DFT results

Crystal  Space group  Method  VRH shear modulus G [GPa]  VRH-averaged elastic modulus E [GPa]  Isotropic Poisson ratio (VRH)
Al2SeS  Cm  PET-OMat-S+D3(BJ) (machine-learned potential)  14.67  36.09  0.230